First-principles data

compound	system	theory	remark	ΔΔE_ads vs. clean surface (positive = weaker binding) [eV]
HI adsorbed on N(CH3)2-precovered Mo(110) with 4.5 N(CH3)2 per nm²	cell cross-section 1.12 nm^2	rev-vdW-DF2	this method missed its lab check on clean surfaces; the layer rearranges into a higher form than its reference, and a lower one may exist; an adsorbed state may be short-lived	0.49